{"formula": "LaPtGa2", "sg": "Cmcm", "xc": "optB88-vdW", "D(E) averaged from about 0.2 eV below to about 0.2 eV above EF [states/eV per atom]": 0.628}
{"formula": "SrGa6 (101) surface", "sg": "P4/nbm", "case": "7.2 Å thick", "xc": "HISS", "remark": "doubtful", "D(E) averaged from about 0.2 eV below to about 0.2 eV above EF [states/eV per atom]": 0.311}